Calculated properties

GeMoN₂S (P3m1, No. 156)
functional: HSE06
calculated band gap: 1.9 eV

ordered SnTe₀.₂₅Se₁.₇₅ (R3m, No. 160)
functional: HSE06
calculated band gap: 0.6 eV

Ag₂TaNbS₄ (P6̄m2, No. 187)
functional: HSE06
calculated band gap: 0.0 eV

LaAuO₂ (R3̄m, No. 166)
functional: HSE06
calculated band gap: 3.7 eV

PtTiO₄ (P2₁/m, No. 11)
functional: HSE06
calculated band gap: 2.5 eV

B₃N₃H₂ (Pmmn, No. 59)
functional: r2SCAN+rVV10
calculated band gap: 4.6 eV

Cs₂HgSnTe₄ (I4̄2m, No. 121)
functional: DD-r2SCANH with spin-orbit coupling
calculated band gap: 1.4 eV

GeSbTe3 (Pc)
functional: HSE06
calculated band gap: 1.7 eV

Cs2PbSi (P-42c)
functional: HSE06
calculated band gap: 1.3 eV

PbDyBi3Si3O13 (P63)
functional: HSE06
remark: 4f levels left out
calculated band gap: 5.0 eV

ordered Sn₀.₇₅Ge₀.₂₅Te (R3m, No. 160)
functional: r2SCAN+rVV10
calculated band gap: 0.2 eV

Pt₃B₂S₆ (P6/m, No. 175)
functional: HSE06
calculated band gap: 1.3 eV